Ge3SnSi2N8 (C2) was studied in WC (remark: doubtful: it includes the strain energy of another functional's geometry), where its energy of mixing from Ge3Si3N8 and Ge3Sn3N8 in the C2 structure equals 17.04 meV/atom.